- S in Pnnm: HSE06+D3 calculated VBM–CBM gap 3.09 eV; vs expt.: S (Fddd): band gap 2.65 eV (direct)
- Y4O5 in C2/m, monoclinic: DFT (r2SCAN) formation enthalpy -3.52 eV/atom
- YIn3O3 in P3m1: DFT (r2SCAN) calculated VBM–CBM gap 0.00 eV
- WSc2MgTe6 in C2/m, monoclinic: r2SCAN+rVV10 volume per atom 28.7 A^3/atom
- SnHgTl2Te4 in I-42m, tetragonal: r2SCAN+rVV10 net spin moment 0.00 μB/atom
- CuMn(CO3)2 in P21/c: G0W0@HSE06 minimum spin-conserving direct band gap (HSE06+G0W0) 4.56 eV, exchange splitting of the conduction band minimum from G0W0 on top of HSE06 0.00 eV, G₀W₀(HSE06) fundamental gap 4.48 eV, VBM exchange splitting ΔE_ex (G₀W₀/HSE06) 0.00 eV
- GaPdAg3O4 in P-1, triclinic: DFT (r2SCAN) volume per atom 13.1 A^3/atom
- Zr6CO8Se2 in P-3m1, trigonal: r2SCAN+rVV10 formation enthalpy -2.99 eV/atom
- Ir2CaO5 in Pnnm, orthorhombic: DFT (r2SCAN) formation enthalpy -1.50 eV/atom
- rock salt HfC in Fm-3m, cubic: DFT (r2SCAN) volume per atom 12.5 A^3/atom
- Ge2WSe7 in C2, monoclinic: r2SCAN+rVV10 formation enthalpy -0.30 eV/atom
- Zn4Mn4Ba3As4Te5 in P-4m2, tetragonal, transition: Curie: HSE06 fit to orders mean-field T_C from exchange constants fitted to HSE06 energies of magnetic configurations 1140 K, HSE06 Weiss constant from a fit to ordered spin states -1977 K, magnon band width W_mag (HSE06 fit to spin configurations) 128 meV
- PdCoAs in P-62m, hexagonal, double counting: fixed, bands: r2scan, kelvin: 600: r2SCAN+DMFT at 600 K with a fixed double counting percentage of magnetic-ion-derived states at the poorer edge of the DMFT gap E_g, reported as 0 if E_g is zero or set by a wide band 0.00 %
- Co3Fe2Ge in P-3m1, trigonal: DFT (r2SCAN) modulus of rigidity 108 GPa, Young modulus 276 GPa
- Pb2SbBr in R-3m, rhombohedral: r2SCAN+rVV10 K_0 38 GPa
- Mn3TiZrSi(10-13) surface in P6_3mc, hexagonal: DFT (r2SCAN) surface formation energy 2.04 J/m2